compound; symmetry; theory; result
Fe₆CoSi; P4/mmm, tetragonal; DFT-r2SCAN; "Wulff shape elongation 1; degree of flatness of the equilibrium particle shape 1.02; mean specific surface energy of the Wulff polyhedron 2.441 J/m^2; formation energy ΔE_f for a 5 nm crystallite 0.065 eV/atom; sphericity of the Wulff shape 0.97"
Mn₅Ga₃; Cmmm, orthorhombic; DFT-r2SCAN; "Wulff shape elongation 1.05; degree of flatness of the equilibrium particle shape 1.02; mean specific surface energy of the Wulff polyhedron 1.331 J/m^2; formation energy ΔE_f for a 5 nm crystallite -0.026 eV/atom; sphericity of the Wulff shape 0.92"
BaAlGe; P6̄m2, hexagonal; r2SCAN+rVV10; "Wulff shape elongation 1.03; degree of flatness of the equilibrium particle shape 1; mean specific surface energy of the Wulff polyhedron 0.74 J/m^2; formation energy ΔE_f for a 5 nm crystallite -0.416 eV/atom; sphericity of the Wulff shape 0.91"
V₂Co₂₁B₆; Fm3̄m, cubic; DFT-r2SCAN; "Wulff shape elongation 1; degree of flatness of the equilibrium particle shape 1; mean specific surface energy of the Wulff polyhedron 2.78 J/m^2; formation energy ΔE_f for a 5 nm crystallite 0.036 eV/atom; sphericity of the Wulff shape 0.98; {100} Wulff area fraction 4 %"
Mg3TaIr4; P4/mmm; DFT-r2SCAN; "Wulff shape elongation 1; degree of flatness of the equilibrium particle shape 1.11; mean specific surface energy of the Wulff polyhedron 2.33 J/m^2; formation energy ΔE_f for a 5 nm crystallite -0.343 eV/atom; sphericity of the Wulff shape 0.95"
Mn3Nb6O11; P-3m1; r2SCAN+U; "Wulff shape elongation 1; degree of flatness of the equilibrium particle shape 1.24; mean specific surface energy of the Wulff polyhedron 1.48 J/m^2"
Sr₂Ni₂GeN; Immm, orthorhombic; r2SCAN+rVV10; "Wulff shape elongation 1.15; degree of flatness of the equilibrium particle shape 1.24; dominant facet family's share of the equilibrium crystal shape (ECS) area 39 %; mean specific surface energy of the Wulff polyhedron 1.07 J/m^2; formation energy ΔE_f for a 5 nm crystallite -0.449 eV/atom; sphericity of the Wulff shape 0.93"
PaFeSb₂; P4/nmm, tetragonal; r2SCAN+rVV10; "Wulff shape elongation 1; degree of flatness of the equilibrium particle shape 1.098; dominant facet family's share of the equilibrium crystal shape (ECS) area 37 %; mean specific surface energy of the Wulff polyhedron 1.15 J/m^2; formation energy ΔE_f for a 5 nm crystallite -0.218 eV/atom; sphericity of the Wulff shape 0.96"